Simulation summary

Task: estimate the r2SCAN+rVV10//rev-vdW-DF2 result for the elementary step SiBr2N(CH3)2* + * → N(CH3)2* + SiBr2* on Si-terminated NbSi2(10-12) (remark: not checked against measurements).
Answer: reaction energy with each species adsorbed separately 0.13 eV

Task: estimate the optB88-vdW//rev-vdW-DF2 result for CHCHC* → CCHC* + H* on Rh(111) precovered with 7.9 O/nm² (cell cross-section 1.01 nm^2) (remark: not checked against measurements; the layer rearranges into a higher form than its reference, and a lower one may exist; the search may have missed a lower arrangement of the layer).
Answer: reaction energy with each species adsorbed separately 0.75 eV

Q: What does optB88-vdW//rev-vdW-DF2 give for the cyclo[CH(SiH2)CHCHCHCH](a) → cyclo[CH(SiH)CHCHCHCH](a) + H(a) step on a Mo3Si(110) slab with Si termination (remark: not checked against measurements)?
A: The reaction energy with each species adsorbed separately is 0.43 eV.

Task: estimate the r2SCAN+rVV10//rev-vdW-DF2 result for AlFI2* → AlFI* + I* on Al/Ir-terminated IrAl(110) (remark: this method puts whole depositions too far uphill).
Answer: reaction energy with each species adsorbed separately -0.05 eV

Task: estimate the r2SCAN+rVV10//rev-vdW-DF2 result for the reaction CH3* + O* → CH2* + OH* on W(110) (remark: not checked against measurements).
Answer: reaction energy with each species adsorbed separately 0.89 eV

Q: What does HSE06-D3(BJ)//r2SCAN+rVV10 give for the reaction Ge-H* + Si2H6 → Ge-SiH3* + SiH4 on H-terminated Si0.5Ge0.5(100)-(2×1) (one H per dimer atom) (simulation cell cross-section 1.22 nm²) (remark: not checked against measurements; one random arrangement of the alloy)?
A: The ΔE_rxn (separated reactants → adsorbed products) is -0.75 eV, the reaction energy to the fully separated products, referenced to the separated reactants is -0.50 eV and the E_des of the gaseous product is 0.25 eV.

Task: estimate the RPBE//rev-vdW-DF2 result for the reaction AlH3(N(CH3)3)* → AlH2(N(CH3)3)* + H* on Al-terminated θ-CuAl2(001) (remark: this method puts whole depositions too far uphill).
Answer: reaction energy with each species adsorbed separately 0.25 eV

Task: estimate the HSE06-D3(BJ)//r2SCAN+rVV10 result for the reaction GaCl3 → GaCl2* + Cl* on amorphous Al2O3 with 7.2×10¹⁴ OH/cm² (simulation cell cross-section 1.11 nm²) (remark: not checked against measurements; one patch of a glass that a learned potential made; other bonds change too; the slab has a lower form).
Answer: ΔE_rxn (separated reactants → adsorbed products) -1.92 eV